At the r2SCAN+rVV10 level, an anatase TiO$_2$ supercell of 8 formula units with 2 Y substituting for Ti and 2 Cl for O (lowest-energy arrangement identified, zero stress, space group P$\bar{1}$) (remark: not checked against measurements; functionals give different forms of the anatase cell) shows an average Y bond length of 2.270 Å, an ECoN(Y) of 5.1, an average Ti bond length of 1.919 Å and an ECoN(Ti) of 5.1.
According to r2SCAN+rVV10, (Y, Nb) co-doped BaTiO$_3$ perovskite (1 Y and 1 Nb on Ti sites per 8 f.u.) (lowest-energy configuration in the search, zero-stress geometry, symmetry Cm) (remark: not checked against measurements) has an average Y bond length of 2.196 Å, a shortest bond distance involving yttrium of 2.186 Å, an ECoN(Y) of 6, a maximum displacement d$_{max}$ of Y from its ideal site of 0.06 Å and a maximum displacement d$_{max}$ of O from its ideal site of 0.19 Å.
At the r2SCAN+rVV10 level, (Y, Nb) co-doped SrHfO$_3$ perovskite (1 Y and 1 Nb on Hf sites per 8 f.u.) (lowest-energy arrangement identified, zero stress, space group P$\bar{1}$) (remark: not checked against measurements) shows an average Y bond length of 2.205 Å, a shortest bond distance involving yttrium of 2.186 Å, an ECoN(Y) of 6, a maximum displacement d$_{max}$ of Y from its ideal site of 0.00 Å and a maximum displacement d$_{max}$ of O from its ideal site of 0.54 Å.
According to r2SCAN+rVV10, (Y, Ta) co-doped BaTiO$_3$ perovskite (1 Y and 1 Ta on Ti sites per 8 f.u.) (lowest-energy configuration in the search, zero-stress geometry, symmetry Cm) (remark: not checked against measurements) has an average Y bond length of 2.195 Å, a shortest bond distance involving yttrium of 2.185 Å, an ECoN(Y) of 6, a maximum displacement d$_{max}$ of Y from its ideal site of 0.06 Å and a maximum displacement d$_{max}$ of O from its ideal site of 0.19 Å.